Computed values

- β-gallium(III) oxide in C2/m, #12, Ca_{Ga}–H_{i} complex, charge state 0, 6-fold coordinated Ga site, C1 symmetry: HSE06 at r2SCAN's lattice H–O bond length at the defect (80-site supercell, single k-point) 0.998 Å, H···O distance from the defect's H to the nearest acceptor it faces (80-site supercell, single k-point) 1.635 Å